Simulation summary

Ca2Ni4Al9Si5 (space group P-3m1, #164) by r²SCAN => calculated bandgap 0.00 eV
barium diuranate (space group I4/mmm, #139) by HSE => calculated bandgap 3.20 eV